Computed values

Within GGA-PBE, Al$_{\mathrm{Ge}}$ in α-cristobalite germanium dioxide (#92) (1 in every 8 substituted) is found to have a substitution energy E$_{sub}$ of -0.97 eV.

Within GGA-PBEsol, the (110) facet of zinc-blende titanium carbide (5.0 Å slab) is found to have a work function φ of 3.53 eV. Measurements on TiC (Fm-3m) find a work function of 3.7 eV ((110) face).

An isolated sheet of HfTiAs2Br2 (#6) (1 layer thick) was studied in HSEsol (remark: doubtful), where its ionization energy equals 5.44 eV.

A nanosheet of lead selenite (PbSeO$_3$) was studied in HSEsol, where its electron affinity equals 1.85 eV.

Within GGA-PBE, the (11$\bar{2}$0) facet of IGZO (InGaZnO$_4$) (#160) (5.0 Å slab) is found to have a specific surface energy of 1.06 J m-2.

ordered Ga$_{0.4}$Al$_{0.6}$P$_{0.4}$As$_{0.6}$ (#44) was studied in PET-OMAD-S+D3(BJ) (machine-learned potential), where its arithmetic mean of the Voigt and Reuss shear moduli equals 38.64 GPa, its isotropic Young's modulus in the Voigt–Reuss–Hill (VRH) scheme equals 99.26 GPa, its Voigt-Reuss-Hill Poisson ratio ν$_{VRH}$ equals 0.285, its estimated Vickers hardness (empirical correlation) equals 5.834 GPa, its longitudinal wave speed c$_L$ in a polycrystal equals 5.680 km/s and its polycrystalline transverse sound velocity equals 3.117 km/s.

Within LDA, TaNbC2 (P-6m2) is found to have an a of 3.664 Å and a unit-cell parameter c of 4.377 Å.

The (0001) facet of ScInO$_3$ (#148) (19.4 Å slab) was studied in GGA-PBEsol, where its theoretical bandgap energy equals 2.74 eV.

Within PBEsol+D3(BJ), S substituting for N in Ga2NP (P3m1) (1 in 9) is found to have an electronic DOS in a window of about ±0.4 eV centered on the Fermi energy of 0.062 states/eV per atom.

Within GGA-PBE, the (11-20) surface of MgSnAs2 (R3m) (6.4 Å film) is found to have an electron affinity of 4.92 eV.

Within LDA, AgCrSeTe (#8) is found to have a net spin moment of 0.75 μB per atom.

A sheet of rhombohedral Sb2Se3 (R-3m) (3 layers) was studied in PBE+D3(BJ), where its mean nearest-neighbour distance equals 2.830 Å, its out-of-plane distance between the outermost atoms equals 25.64 Å and its mean spacing of neighbouring layers equals 9.388 Å.

Neutral V$_{\mathrm{Ta}}$ (site 2 of 3) in Ta$_6$AlSiC$_4$ (#187) (48 atoms per supercell, pure elements as reference) was studied in MACE-MPA-0 (machine-learned potential), where its defect formation enthalpy ΔH$_f$ equals 3.62 eV.

A nanosheet of ordered In$_{0.5}$Ga$_{0.5}$S$_{0.5}$Se$_{0.5}$ (#160) (layer count 2) was studied in rSCAN, where its theoretical bandgap energy equals 1.63 eV.

Within r²SCAN, antifluorite lithium sulfide (#225) is found to have an ε(0) of 7.2.

VSe (P63/mmc) was studied in PW91 (remark: not the ground state), where its net spin moment equals 0.99 μB per atom.